First-principles data

Compound, Space group, System, Functional, Remark, Result
TiN, Fm-3m, "(100) cleavage with Mn replacing Ti atoms at the fracture plane, 2.79 Mn/nm² (1 per 4 in-plane primitive cells), charge-neutral cell, cleaved between planes 2.12 Å apart, Ti and N in the outermost layer of both faces", RPBE on rescaled r²SCAN geometries, not checked against measurements, "change in the relaxed work of separation per Mn atom (its segregation energy from the crystal to the new surface, negative if it embrittles) -0.42 eV; relative change in the relaxed work of separation (from the pure crystal's) -8.9 %; relaxed work of separation (both faces together) 1.862 J/m²"
Cu, Fm-3m, "cleavage through a sheet of Mn on Cu sites in the (111) plane, 6.03 Mn per nm² or 1 per 3 primitive cells of the plane, neutral cell, cut between atomic planes 2.06 Å apart", RPBE on rescaled r²SCAN geometries, the same calculation in r2SCAN missed its lab check, "change in the relaxed work of separation per Mn atom (its segregation energy from the crystal to the new surface, negative if it embrittles) 0.09 eV; relative change in the relaxed work of separation (from the pure crystal's) 3.6 %"